Simulation summary

* anatase TiO2 with 2 Bi for Ti and 1 O vacancy in 12 formula units, lowest arrangement found, stress-free: DFT-PBEsol (remark: the same calculation in r2SCAN+rVV10 missed its lab check; the rutile cell is partly reconstructed; the rutile cell can't hold a distortion that may lower it; the anatase cell is partly reconstructed; these methods wrongly put other TiO2 phases below rutile) relative phase energy E − E(rutile) -93.5 meV per formula unit
* reaction Ru(cymene)(chd)* → Ru(cyclo[CH2CHCHCHCHCH])(cymene)* + H* on Ru(0001) precovered with 5.7 NH per nm², 1.59 nm² cell, chd: 1,3-cyclohexadiene, cymene: p-cymene: harmonic transition-state theory on rev-vdW-DF2 (remark: this method missed its lab check on clean surfaces' barriers; any barrier to entering the layer is left out; may be too fast, as any rise to the separated fragments isn't counted) base-10 logarithm of the reaction probability per incident gas molecule at 300 °C, if not blocked by the layer -2.4
* S substituting for Ni at the (011) twin boundary in MnP-type NiSi, one solute atom per 0.66 nm²: RPBE (remark: not checked against measurements) E_seg at the most stable segregation site, relative to a substitutional site in bulk NiSi (negative if bound) -0.25 eV
* gas-phase reaction InH2(NiPr2) → InH2 + NiPr2: a collision-limit estimate on ωB97M(2)//PBE0-D3(BJ) (remark: not checked against measurements) log₁₀ of the upper-bound high-pressure-limit rate coefficient in s⁻¹ at 200 °C -11.0, log₁₀ of the upper-bound high-pressure-limit rate coefficient in s⁻¹ at 300 °C -5.8, log₁₀ of the upper-bound high-pressure-limit rate coefficient in s⁻¹ at 400 °C -2.2